DFT results

triclinic C26H22Bi2Br6S4(-113) surface in P-1, terminated by Br (out of H4Br) over H, H2S, 4 H (out of H4Br) and 2 C, from the bulk band edges
functional: r2SCAN+rVV10
electron affinity χ: 3.66 eV

tetragonal NaZnP in P4/nmm, self-trapped electron polaron
functional: DFT-r2SCAN
remark: no self-trapped carrier was found
polaron stabilization energy: 0.00 eV

open-framework silicon (Si24) in Cmcm, interstitial silicon (Si_i)
functional: r2SCAN with HSE06 band edges
donor level (+/0) above E_v: 0.44 eV
donor level (+/0) below E_c: 0.60 eV
acceptor level (0/−) above E_v: 1.01 eV
acceptor level (0/−) below E_c: 0.03 eV

orthorhombic yttrium molybdate(100) surface in Pbcn, terminated by O over O and MoO
functional: DFT-r2SCAN
O surface-atom displacement along the outward normal, referenced to the slab center: -0.15 Å

orthorhombic CdGeAsP in I212121, oxygen on the phosphorus site (O_P), optimal growth conditions for forming the defect
functional: r2SCAN with HSE06 band edges
E_f(q = +1, E_F = E_VBM): 1.38 eV
E_f(q = -1, E_F = E_VBM): 2.78 eV

Ho2Cu(SO4)2(TeO3)2 in P-1, (010) surface, ending in O over O and Te, from the bulk band edges
functional: DFT-r2SCAN
remark: 4f levels left out
electron affinity χ: 5.18 eV

cubic Y2ZnSe4 in Fd-3m, zirconium on the yttrium site (Zr_Y)
functional: r2SCAN+rVV10 with HSE06 band edges
remark: Its formation energy is below zero at every Fermi level, so either the crystal takes up this defect in bulk, or a competing phase that would limit it isn't listed
donor level (+/0) above E_v: 1.04 eV
donor level (+/0) below E_c: 0.01 eV

baddeleyite-type hafnium oxide, lithium–carbon defect pair (Li_i–C_O)
functional: DFT-r2SCAN
remark: C_O–Li_i(+5) may not be converged
complex binding energy (positive if bound) for C_O⁴⁺ + Li_i⁺ → (C_O–Li_i)⁵⁺: -0.46 eV

2H-tungsten diselenide in P63/mmc, carbon on the selenium site (C_Se)
functional: r2SCAN+rVV10 with HSE06 band edges
remark: further charges may be stable
number of unpaired electrons per defect of charge 0: 0.00
number of unpaired electrons per defect of charge -1: 1

BaSbO2Cl in Cmcm, Sb vacancy, in the growth that favours it most
functional: r2SCAN with HSE06 band edges
remark: further charges may be stable
E_f(q = -2, E_F = E_VBM): 7.15 eV
E_f(q = -3, E_F = E_VBM): 9.54 eV

Cd0.104Zn0.896S in P63mc, random solid solution
functional: DFT-HSE06
theoretical band-gap energy: 3.29 eV

monoclinic BaSb3(100) surface in C2/m, terminated by Sb over 2 Sb
functional: r2SCAN+rVV10
Sb surface-atom displacement along the outward normal, referenced to the slab center: -0.85 Å

cubic Ca3AlO(100) surface in Pm-3m, terminated by CaAl over Ca2O and, on the other side, terminated by Ca2O over CaAl
functional: DFT-r2SCAN
average surface energy: 0.78 J m⁻²
half the trace of the mean surface stress tensor (tensile positive): 0.5 N/m

devitrite (Na2Ca3Si6O16), nitrogen on the oxygen site (N_O), on the 2i (0.28, 0.02, 0.54) site
functional: DFT-HSE06
acceptor level (0/−) above E_v: 2.41 eV
acceptor level (0/−) below E_c: 3.68 eV

ZnO0.979Te0.021 in P63mc, random solid solution
functional: DFT-r2SCAN
mixing enthalpy: 26.0 meV/atom
regular-solution interaction parameter: 2.544 eV per shared site
mass density: 5.77 g/cc
deviation from Vegard's law, (V − V_Vegard)/V_Vegard: -0.2 %

monoclinic antimony trisulfide in C2/m, fluorine on the sulfur site (F_S), on the 4i (0.43, 0, 0.15) site
functional: DFT-HSE06
remark: further charges may be stable
transition level (+/−) above E_v: 1.42 eV
transition level (+/−) below E_c: 0.35 eV

SrV4O8 in C2/m
functional: r2SCAN+U
d_NN(V–O): 1.78 Å
d_NN(Sr–O): 2.54 Å

3C-SiC in F-43m, F on C's site
functional: r2SCAN with HSE06 band edges
remark: further charges may be stable
triple donor level (3+/2+) above E_v: 1.15 eV
triple donor level (3+/2+) below E_c: 1.08 eV
double donor level (2+/+) above E_v: 1.63 eV
double donor level (2+/+) below E_c: 0.60 eV
donor level (+/0) below E_c: 0.04 eV

tetragonal Mg4Te3Se(001) surface in P-4m2, terminated by a half-occupied layer of Mg over Se, from the bulk band edges
functional: DFT-HSE06
electron affinity χ: 4.54 eV

cubic PtSnTe(210) surface in P213, terminated by Sn over Pt
functional: DFT-r2SCAN
theoretical band gap energy at the crystal face: 0.00 eV

GaVO4 in Cmcm, N on O's site, site 8g at 0.23 0.98 0.25, in the growth that favours it most
functional: r2SCAN with HSE06 band edges
remark: further charges may be stable
E_f(q = 0, E_F = E_VBM): 3.97 eV
E_f(q = -1, E_F = E_VBM): 6.27 eV

hexagonal Ba3YIr2O9(10-11) surface in P63/mmc, terminated by Ba2O6 over Ir and, on the other side, terminated by BaO over Y
functional: DFT-r2SCAN
average surface energy: 1.17 J m⁻²
half the trace of the mean surface stress tensor (tensile positive): 0.3 N/m

zinc-blende InP in F-43m, Si on In's site next to Sn on In's site
functional: DFT-HSE06
remark: shallow levels aren't counted
only stable defect charge: 2 e

vacancy-ordered double perovskite Cs2TeBr6 in Fm-3m, (331) surface, ending in 2 Br (out of CsBr3) over CsBr (out of CsBr3) and Te
functional: r2SCAN+rVV10
Br surface-atom displacement along the outward normal, referenced to the slab center: -0.03 Å